Simulation summary

Compound	System	Theory	Remark	Apparent activation barrier, referenced to the gas-phase reactant [eV]
dissociation step *RhCl(CO)₂ → *RhCl(CO) + *CO on Cl/Rh(111) with 6.0 Cl atoms per nm² already on the surface	in-plane cell area 1.01 nm²	r2SCAN+rVV10//rev-vdW-DF2	the same calculation in rev-vdW-DF2 missed its lab check on clean surfaces' barriers; any barrier to entering the layer is left out; the slab's lower magnetic state isn't used	-2.11